Calculated properties

With HSEsol, we obtain for a copper-for-zinc substitution (CuZn) in a sheet of ZnGa2S4 (1 out of 4) (remark: doubtful) a total magnetization of the cell of 1 μ_B and a maximum site-projected spin moment of 0.471 μ_B.